Computed values

With r2SCAN+rVV10, we obtain for tetrakis(dimethylamido)hafnium adsorbed on a full inhibitor layer of bis(dimethylamino)dimethylsilane (bound by SiMe2(NMe2)2 → SiC6H17N2* + ½ H2; 1.2 per nm²), less one molecule per cell, on clean Pt(111) (simulation cell cross-section 1.67 nm²) a shortest distance from the molecule's N to the surface's Pt of 2.09 Å, a shortest distance from the molecule's Hf to the surface's Pt of 2.79 Å, a height of the precursor's Hf above the undisturbed layer's top heavy atom of -2.2 Å and a net Bader charge of the adsorbed molecule of 0.57 e.